DFT results

crystal, symmetry, case, theory, result
HfNb3Al2C2, P3m1, "Ta substituting for Nb (site 2 of 3), 1 in 12", PET-MAD-S 1.6 (machine-learned potential), substitution energy -0.05 eV
Cd1 Pb2 S2 Se1, P3m1, "neutral antisite selenium on the lead sublattice (SePb) (next to 6 S), vs. pure elements, 24 atoms/cell", PET-OMAD-S (machine-learned potential), defect formation energy 1.79 eV